Calculated properties

Pd3Ba2As3 [Immm], neutral barium monovacancy (next to 6 As and 8 Pd), 32-atom cell by r2SCAN -> mean outward shift of the defect site's first shell of neighbours -0.045 Å, largest shift of a host atom 0.110 Å